First-principles data

DFT (PBEsol) gives CoAlRuCu [I4/mmm] (remark: doubtful: the cell and its end members may not have kept one structure) an E_mix (ref. CoRu₂Cu and CoAl₂Cu, both P4/mmm) of -62.12 meV per atom.